DFT results

Within HSE06 with PBEsol spin-orbit and vibrational shifts, Cu₂O doped to 10^15 cm⁻³ with sodium, grown at 520 °C in 10^0 bar of hydrogen with the anion chemical potential a fraction 1 of the way from the anion-poor to the anion-rich limit, and subsequently annealed at 500 °C (remark: hydrogen from H2 or its compound with the anion, whichever gives it the lower chemical potential) is found to have an acceptor binding energy of 0.145 eV.

Within HSE (33% exact exchange), Mg-doped cubic GaN (10^16 cm⁻³) grown at 1000 °C with an anion share of 1 is found to have an acceptor binding energy of 0.351 eV.